Crystal, Symmetry, Theory, Splitting of the top two valence bands [eV]
SrUO2(SeO3)2, P-1, r²SCAN, 0.02
Sr2Al6O11, Pnnm, r²SCAN, 0.00
La2Pr2O4Se3, Amm2, r²SCAN, 0.00
C12H8FN2O2V, P-1, r²SCAN+rVV10, 0.08
C15H16N2OS, P21, r²SCAN+rVV10, 0.00
SrHF, Pnma, r²SCAN, 0.00
PbTcO4Cl, Pmn2_1, r²SCAN, 0.11
Cs2SbBr6Cl, Fm-3m, r²SCAN+rVV10, 0.00
C14H16N10O8S2, P-1, r²SCAN+rVV10, 0.03
Rb3I2Br, Immm, r²SCAN+rVV10, 0.00
CaHf7O15, P1, r²SCAN, 0.02
Na2In(CO3)(PO4), P2_1/m, r²SCAN, 0.00